Q: What does DFT-r2SCAN give for Zn2SiS4 in I-42m (remark: signs depend on the cell's orientation)?
A: The lattice contribution to the linear electro-optic coefficient r41 is -0.80 pm/V and the lattice contribution to the linear electro-optic coefficient r63 is -0.52 pm/V.

Q: What does r²SCAN and r²SCAN+rVV10 give for γ-AlO(OH) in Cmc21 (remark: signs depend on the cell's orientation)?
A: The lattice contribution to the linear electro-optic coefficient r42 is -1.60 pm/V, the lattice contribution to the linear electro-optic coefficient r23 is -1.13 pm/V, the lattice contribution to the linear electro-optic coefficient r33 is -0.94 pm/V, the lattice contribution to the linear electro-optic coefficient r13 is -0.40 pm/V and the lattice contribution to the linear electro-optic coefficient r51 is 0.05 pm/V.

Q: What does r²SCAN and r²SCAN+rVV10 give for Ga2Te2Se in Cc (remark: signs depend on the cell's orientation)?
A: The lattice contribution to the linear electro-optic coefficient r33 is 0.92 pm/V, the lattice contribution to the linear electro-optic coefficient r11 is 1.60 pm/V, the lattice contribution to the linear electro-optic coefficient r13 is -1.65 pm/V, the lattice contribution to the linear electro-optic coefficient r51 is -0.53 pm/V, the lattice contribution to the linear electro-optic coefficient r53 is 0.51 pm/V and the lattice contribution to the linear electro-optic coefficient r31 is 0.11 pm/V.

Task: estimate the r²SCAN and r²SCAN+rVV10 result for SiTe2 in I-42d (remark: signs depend on the cell's orientation).
Answer: lattice contribution to the linear electro-optic coefficient r41 -1.58 pm/V and lattice contribution to the linear electro-optic coefficient r63 -0.60 pm/V

Task: estimate the r²SCAN and r²SCAN+rVV10 result for W2Se3S in P-6m2 (remark: signs depend on the cell's orientation).
Answer: lattice contribution to the linear electro-optic coefficient r22 -0.01 pm/V

Q: What does DFT-r2SCAN give for BaSi2P2 in P42mc (remark: signs depend on the cell's orientation)?
A: The lattice contribution to the linear electro-optic coefficient r33 is -0.19 pm/V, the lattice contribution to the linear electro-optic coefficient r51 is -0.03 pm/V and the lattice contribution to the linear electro-optic coefficient r13 is 0.09 pm/V.

Task: estimate the DFT-r2SCAN result for AgZnPS4 in Pna21 (remark: signs depend on the cell's orientation).
Answer: lattice contribution to the linear electro-optic coefficient r33 -0.95 pm/V, lattice contribution to the linear electro-optic coefficient r51 0.75 pm/V, lattice contribution to the linear electro-optic coefficient r23 0.73 pm/V, lattice contribution to the linear electro-optic coefficient r13 0.38 pm/V and lattice contribution to the linear electro-optic coefficient r42 0.59 pm/V

Task: estimate the DFT-r2SCAN result for KBPO4F in Cc (remark: signs depend on the cell's orientation).
Answer: lattice contribution to the linear electro-optic coefficient r53 0.42 pm/V, lattice contribution to the linear electro-optic coefficient r31 0.33 pm/V, lattice contribution to the linear electro-optic coefficient r21 -0.02 pm/V, lattice contribution to the linear electro-optic coefficient r62 0.00 pm/V, lattice contribution to the linear electro-optic coefficient r42 0.24 pm/V and lattice contribution to the linear electro-optic coefficient r11 -0.16 pm/V

Task: estimate the DFT-r2SCAN result for LuInO3 in P63cm (remark: signs depend on the cell's orientation).
Answer: lattice contribution to the linear electro-optic coefficient r33 -1.33 pm/V, lattice contribution to the linear electro-optic coefficient r51 0.67 pm/V and lattice contribution to the linear electro-optic coefficient r13 -0.23 pm/V

Q: What does DFT-r2SCAN give for Zn2Si2SbAs3 in C2 (remark: signs depend on the cell's orientation)?
A: The lattice contribution to the linear electro-optic coefficient r32 is -0.30 pm/V, the lattice contribution to the linear electro-optic coefficient r43 is -0.37 pm/V, the lattice contribution to the linear electro-optic coefficient r41 is -0.16 pm/V, the lattice contribution to the linear electro-optic coefficient r52 is -0.32 pm/V, the lattice contribution to the linear electro-optic coefficient r63 is -0.31 pm/V and the lattice contribution to the linear electro-optic coefficient r61 is 0.57 pm/V.

Q: What does DFT-r2SCAN give for SrNb4O11 in P6322 (remark: signs depend on the cell's orientation)?
A: The lattice contribution to the linear electro-optic coefficient r41 is -2.67 pm/V.

Q: What does r²SCAN and r²SCAN+rVV10 give for BaSrMgSbAs in Cmc21 (remark: signs depend on the cell's orientation)?
A: The lattice contribution to the linear electro-optic coefficient r33 is -2.40 pm/V, the lattice contribution to the linear electro-optic coefficient r23 is 0.89 pm/V, the lattice contribution to the linear electro-optic coefficient r42 is 0.37 pm/V, the lattice contribution to the linear electro-optic coefficient r13 is -0.13 pm/V and the lattice contribution to the linear electro-optic coefficient r51 is -0.30 pm/V.